AuAl (P21/m), monocrystalline with (101) top facet, current flow along [010], zero surface specularity by r²SCAN + a Boltzmann size-effect model (remark: not checked against measurements; its bulk resistivity comes from a calculation that missed its lab check) -> electrical resistivity at T = 295 K for a square cross-section interconnect line with 5 nm width 37.7 uOhm cm, electrical resistivity at T = 295 K for a square cross-section interconnect line with 10 nm width 26.0 uOhm cm, electrical resistivity at T = 295 K for a square cross-section interconnect line with 20 nm width 20.1 uOhm cm
WAlB MAB phase, monocrystalline with (101) top facet, current flow along [10-1], zero surface specularity by r²SCAN + a Boltzmann size-effect model (remark: not checked against measurements; its bulk resistivity comes from a calculation that missed its lab check) -> electrical resistivity at T = 295 K for a square cross-section interconnect line with 5 nm width 42.7 uOhm cm, electrical resistivity at T = 295 K for a square cross-section interconnect line with 10 nm width 29.6 uOhm cm, electrical resistivity at T = 295 K for a square cross-section interconnect line with 20 nm width 22.6 uOhm cm
CrB-type VB (Cmcm), averaged over orientations, single crystal with fully diffuse surfaces by RPBE + a Boltzmann size-effect model (remark: not checked against measurements; its bulk resistivity comes from a calculation that missed its lab check) -> electrical resistivity at T = 295 K for a square cross-section interconnect line with 5 nm width 38.2 uOhm cm, electrical resistivity at T = 295 K for a square cross-section interconnect line with 10 nm width 24.5 uOhm cm, electrical resistivity at T = 295 K for a square cross-section interconnect line with 20 nm width 17.4 uOhm cm, electrical resistivity at T = 295 K for a square cross-section interconnect line with 50 nm width 13.2 uOhm cm
CaNi2Si (P63/mmc), monocrystalline with (10-11) top facet, current flow along [-12-10], zero surface specularity by r²SCAN + a Boltzmann size-effect model (remark: not checked against measurements; its bulk resistivity comes from a calculation that missed its lab check) -> electrical resistivity at T = 295 K for a square cross-section interconnect line with 5 nm width 20.9 uOhm cm, electrical resistivity at T = 295 K for a square cross-section interconnect line with 10 nm width 14.6 uOhm cm, electrical resistivity at T = 295 K for a square cross-section interconnect line with 20 nm width 11.3 uOhm cm
ZrCo2Si2 (I4/mmm), monocrystalline with (111) top facet, current flow in the plane of that facet and normal to [1-10], zero surface specularity by r²SCAN + a Boltzmann size-effect model (remark: not checked against measurements; its bulk resistivity comes from a calculation that missed its lab check) -> electrical resistivity at T = 295 K for a square cross-section interconnect line with 5 nm width 23.4 uOhm cm, electrical resistivity at T = 295 K for a square cross-section interconnect line with 10 nm width 15.6 uOhm cm, electrical resistivity at T = 295 K for a square cross-section interconnect line with 20 nm width 11.7 uOhm cm
β′-AgZn (Pm-3m), monocrystalline with (111) top facet, current flow in the plane of that facet and normal to [10-1], zero surface specularity by r²SCAN + a Boltzmann size-effect model (remark: not checked against measurements; its bulk resistivity comes from a calculation that missed its lab check) -> electrical resistivity at T = 295 K for a square cross-section interconnect line with 5 nm width 20.1 uOhm cm, electrical resistivity at T = 295 K for a square cross-section interconnect line with 10 nm width 12.8 uOhm cm, electrical resistivity at T = 295 K for a square cross-section interconnect line with 20 nm width 9.05 uOhm cm
Li2AgSn (F-43m), orientation-averaged, single crystal, diffuse surface scattering (p = 0) by PBEsol + a Boltzmann size-effect model (remark: not checked against measurements; its bulk resistivity comes from a calculation that missed its lab check) -> electrical resistivity at T = 295 K for a square cross-section interconnect line with 5 nm width 31.6 uOhm cm, electrical resistivity at T = 295 K for a square cross-section interconnect line with 10 nm width 19.9 uOhm cm, electrical resistivity at T = 295 K for a square cross-section interconnect line with 20 nm width 14.0 uOhm cm, electrical resistivity at T = 295 K for a square cross-section interconnect line with 50 nm width 10.5 uOhm cm
Li2MgIn (Fm-3m), orientation-averaged, single crystal, diffuse surface scattering (p = 0) by PBEsol + a Boltzmann size-effect model (remark: not checked against measurements; its bulk resistivity comes from a calculation that missed its lab check) -> electrical resistivity at T = 295 K for a square cross-section interconnect line with 5 nm width 31.4 uOhm cm, electrical resistivity at T = 295 K for a square cross-section interconnect line with 10 nm width 20.1 uOhm cm, electrical resistivity at T = 295 K for a square cross-section interconnect line with 20 nm width 14.3 uOhm cm, electrical resistivity at T = 295 K for a square cross-section interconnect line with 50 nm width 11.0 uOhm cm
NiSi (Pmmn), (100)-oriented top face, current direction [010], single-crystalline, specularity p = 0, a axis shorter than b by r²SCAN + a Boltzmann size-effect model (remark: not checked against measurements; its bulk resistivity comes from a calculation that missed its lab check) -> electrical resistivity at T = 295 K for a square cross-section interconnect line with 5 nm width 41.6 uOhm cm, electrical resistivity at T = 295 K for a square cross-section interconnect line with 10 nm width 25.9 uOhm cm, electrical resistivity at T = 295 K for a square cross-section interconnect line with 20 nm width 18.0 uOhm cm
AlB2-type ScB2, monocrystalline with (0001) top facet, current flow in the plane of that facet and normal to [11-20], zero surface specularity by r²SCAN + a Boltzmann size-effect model (remark: not checked against measurements; its bulk resistivity comes from a calculation that missed its lab check) -> electrical resistivity at T = 295 K for a square cross-section interconnect line with 5 nm width 26.2 uOhm cm, electrical resistivity at T = 295 K for a square cross-section interconnect line with 10 nm width 17.3 uOhm cm, electrical resistivity at T = 295 K for a square cross-section interconnect line with 20 nm width 12.6 uOhm cm
ScGe2 (Cmcm), monocrystalline with (101) top facet, current flow in the plane of that facet and normal to [10-1], zero surface specularity by r²SCAN + a Boltzmann size-effect model (remark: not checked against measurements; its bulk resistivity comes from a calculation that missed its lab check) -> electrical resistivity at T = 295 K for a square cross-section interconnect line with 5 nm width 75.9 uOhm cm, electrical resistivity at T = 295 K for a square cross-section interconnect line with 10 nm width 52.9 uOhm cm, electrical resistivity at T = 295 K for a square cross-section interconnect line with 20 nm width 41.5 uOhm cm
D022 Al3Ta, single-crystalline D0_22 phase, (001) top surface, I ∥ [100], specularity parameter p = 0 at all surfaces by r²SCAN + a Boltzmann size-effect model (remark: not checked against measurements; its bulk resistivity comes from a calculation that missed its lab check) -> electrical resistivity at T = 295 K for a square cross-section interconnect line with 5 nm width 143 uOhm cm, electrical resistivity at T = 295 K for a square cross-section interconnect line with 10 nm width 85.2 uOhm cm, electrical resistivity at T = 295 K for a square cross-section interconnect line with 20 nm width 55.1 uOhm cm
L10 PdCd, monocrystalline with (111) top facet, current flow in the plane of that facet and normal to [1-10], zero surface specularity by r²SCAN + a Boltzmann size-effect model (remark: not checked against measurements; its bulk resistivity comes from a calculation that missed its lab check) -> electrical resistivity at T = 295 K for a square cross-section interconnect line with 5 nm width 15.2 uOhm cm, electrical resistivity at T = 295 K for a square cross-section interconnect line with 10 nm width 9.46 uOhm cm, electrical resistivity at T = 295 K for a square cross-section interconnect line with 20 nm width 6.30 uOhm cm
Ru2Al3 (I4/mmm), orientation-averaged, single crystal, diffuse surface scattering (p = 0) by r²SCAN + a Boltzmann size-effect model (remark: not checked against measurements; its bulk resistivity comes from a calculation that missed its lab check) -> electrical resistivity at T = 295 K for a square cross-section interconnect line with 5 nm width 53.1 uOhm cm, electrical resistivity at T = 295 K for a square cross-section interconnect line with 10 nm width 32.4 uOhm cm, electrical resistivity at T = 295 K for a square cross-section interconnect line with 20 nm width 21.8 uOhm cm, electrical resistivity at T = 295 K for a square cross-section interconnect line with 50 nm width 15.3 uOhm cm
Pd2In3 (P-3m1), monocrystalline with (0001) top facet, current flow along [11-20], zero surface specularity by r²SCAN + a Boltzmann size-effect model (remark: not checked against measurements; its bulk resistivity comes from a calculation that missed its lab check) -> electrical resistivity at T = 295 K for a square cross-section interconnect line with 5 nm width 32.8 uOhm cm, electrical resistivity at T = 295 K for a square cross-section interconnect line with 10 nm width 20.1 uOhm cm, electrical resistivity at T = 295 K for a square cross-section interconnect line with 20 nm width 13.7 uOhm cm
D022 HfGa3 (I4/mmm), monocrystalline with (111) top facet, current flow in the plane of that facet and normal to [1-10], zero surface specularity by r²SCAN + a Boltzmann size-effect model (remark: not checked against measurements; its bulk resistivity comes from a calculation that missed its lab check) -> electrical resistivity at T = 295 K for a square cross-section interconnect line with 5 nm width 41.4 uOhm cm, electrical resistivity at T = 295 K for a square cross-section interconnect line with 10 nm width 26.7 uOhm cm, electrical resistivity at T = 295 K for a square cross-section interconnect line with 20 nm width 19.2 uOhm cm